Computed values

Calculations on an unsupported (101) slab of rutile GeO2 (space group P42/mnm) containing 6 cation layers ((2×1) surface cell of 46 Å², 2 NH3 adsorbed per side) with r2SCAN+rVV10 (remark: not checked against measurements) yield a surface formation energy (mean of both faces, relative to the crystal and free NH3 at 0 K) of 0.79 J/m2, an energy relative to bulk rutile (P42/mnm) and isolated NH3 at 0 K of 189.0 meV per cation and an integral adsorption energy per NH3, starting from the uncovered film (negative for exothermic uptake) of -1.850 eV.

With DFT-LDA, we obtain for 6L MoS2 (AbA/BcB/CaC/AbA/BcB/AbA) (stacking sequence read from the bottom up, capital letters denote anions) (remark: not checked against measurements) a valence-band maximum (VBM) vs. vacuum above the slab of -5.391 eV and a vacuum-aligned CBM (top-side vacuum reference) of -4.720 eV.

Calculations on an ordered monolayer of the carboxylic acid C12H25NO2 (R-COOH → RCOO* + H*, R = 11-aminoundecyl, H* on a surface anion) on clean (-111) surface of monoclinic ZrO2 (Γ = 4.51 molecules nm⁻², 2/cell) with BEEF-vdW on rev-vdW-DF2 geometries (remark: not checked against measurements) yield a grafting energy per molecule from the vapour onto the ungrafted surface (favourable when negative) of -2.17 eV.

With DD-PBE0 on r2SCAN geometries, we obtain for W interstitial in a-GeSe (charge state q = +5, electron chemical potential at midgap, average over the cells' most stable sites) (remark: not checked against measurements; a learned potential made the glass) an insertion energy relative to an isolated W atom of -4.76 eV.

Calculations on a Zr–vacancy defect pair (Zr_Y–V_O) in cubic yttrium oxide (Ia-3) (charge 0, spin 1/2, on the Y site with 6 O at a mean 2.28 Å, about C1 symmetry, nucleus: Y with 5 O at 2.26 to 2.32 Å, 3.75 Å from the atom with the most spin) with PBEsol on HSE06 geometries yield a local spin population from Voronoi analysis of 0.142 electrons.

Calculations on a C atom (in C3H11AlN; bonded to 3 H and N; one of 3 alike) of reacted AlH3(NMe3) (split into C3H11AlN (on Mo) and H (on Mo)) on uncovered (110) face of molybdenum (surface coverage 0.89 nm⁻²) with r2SCAN ΔSCF on r2SCAN+rVV10 geometries (remark: not checked against measurements; other products may be lower) yield an initial-state part of the C 1s shift (relative to C bonded to 3 H and N in gaseous AlH3(NMe3), after adding the adsorbate-free surface's work function) of 1.67 eV.

Calculations on S trapped at a vacancy of Si in TiSi (Pnma) (S next to 7 Ti and 2 Si, including the vacancy's formation, S taken from H2S with release of H2, removed Si referred to the pure element) with r2SCAN+rVV10 on rescaled r2SCAN geometries (remark: not checked against measurements) yield a solution energy E_sol excluding zero-point energy of 0.36 eV and a dissolution energy with r2SCAN zero-point correction of 0.27 eV.

Calculations on a single Co adatom on Cu(100) with Ru in a quarter of its top layer with RPBE (remark: the same calculation in r2SCAN+rVV10 missed its lab check on metal adatoms; the slab's magnetism may be an artefact; the added element's arrangement is assumed) yield an adatom adsorption energy, E_ads = E(slab+atom) − E(slab) − E(atom) of -3.345 eV.

With PBEsol on HSE06 geometries, we obtain for a Pd-for-Hf substitution in baddeleyite-type hafnium oxide (charge +2, spin 1, about C1 symmetry, nucleus: Hf with 7 O at 2.02 to 2.29 Å, 2.29 Å from the atom with the most spin) (remark: hardly checked against measurements for such a metal; the isotropic part lacks core polarization) an A_iso(¹⁷⁷Hf) of -11.1 MHz and a ¹⁷⁷Hf dipolar HFC A_dip (A∥ = A_iso + 2A_dip) of -0.30 MHz.

Calculations on an O atom (bonded to 2 In and 1 Ga; 3.64 Å from the defect) at interstitial H (charge +1; as a hydroxyl; nearest metals Ga at 2.3 Å, In at 2.4 Å, Ga at 2.6 Å, In at 3.0 Å and In at 3.4 Å) in amorphous ternary oxide containing indium and gallium in a mole ratio of 2 to 1 with HSE06 on r2SCAN geometries (remark: such values missed their lab check; a learned potential made the glass) yield a C_Q(¹⁷O) of 5.52 MHz.

Calculations on an O atom (bonded to 1 Ga and 2 Zn; 3.01 Å from the defect) at interstitial H (charge -1; as a hydroxyl; nearest metals Zn at 2.6 Å, In at 2.7 Å, Ga at 2.8 Å, In at 2.9 Å and In at 2.9 Å) in amorphous mixed oxide of indium, gallium and zinc in the atomic proportions 5:1:6 with r²SCAN (remark: such values missed their lab check; a learned potential made the glass; it may ionize in a larger cell; metals trap two of the electrons, and in HSE06 such forms are almost never as stable as charge +1) yield a C_Q(¹⁷O) of 3.11 MHz and an electric field gradient asymmetry parameter of 0.58.

With PBEsol ΔSCF on HSE06 geometries, we obtain for an added F atom (bonded to 3 Hf at 2.20 to 2.31 Å; 2.1 Å into the amorphous HfO2 from the interface) at an O vacancy with added 2 F (charge +2; 1.5 Å into the amorphous HfO2 from the interface) in a stack of amorphous HfO2 on amorphous InGa3Zn2O8 (remark: atoms' shifts narrowly missed their lab check; one small model of the interface; includes a wider rearrangement of the stack) a core-level F 1s binding energy (on a scale that puts the mean O 1s line of the amorphous HfO2 at 531 eV, calibrated to one measured line of each element) of 686.48 eV.